{"compound": "cubic diamond (C)", "system": "As_C-P_C", "method": "DFT (r2SCAN)", "pair binding energy for (As_C–P_C)^{+1} formed from As_C^{+1} + P_C^{0} (positive = bound) [eV]": -1.26}
{"compound": "beta-Ga2O3", "space_group": "C2/m, #12", "system": "Sn_Ga-V_O", "method": "hybrid DFT (HSE06)", "remark": "Sn_Ga–v_O(+3) is lower with its parts further apart", "pair binding energy for Fermi level at the host's own trapped hole's level (positive = bound) [eV]": -1.22}
{"compound": "rhombohedral perovskite LaAlO3", "system": "Si_Al-H_i", "method": "hybrid DFT (HSE06)", "remark": "Si_Al–H_i(+2) is lower with its parts further apart", "pair binding energy for Fermi level at the valence band maximum (positive = bound) [eV]": -0.25, "pair binding energy for Fermi level in the middle of the gap (positive = bound) [eV]": -0.25}
{"compound": "m-ZrO2", "system": "Ta_Zr-V_O", "method": "hybrid DFT (HSE06)", "pair binding energy for Fermi level at the conduction band minimum (positive = bound) [eV]": 0.82}